Calculated properties

Dissolved Li in VN (space group P-6m2) (rich limits set by the pure elements or spontaneous vacancies, ignoring other compounds) was studied in PBEsol on r2SCAN geometries (remark: the same calculation in r2SCAN missed its lab check; this route is in doubt), where its equilibrium E_a for V-vacancy-assisted diffusion from the ground-state site, V-rich equals 6.54 eV and its activation energy for V-vacancy-mediated diffusion at equilibrium under N-rich conditions, referenced to the most stable site equals 3.78 eV.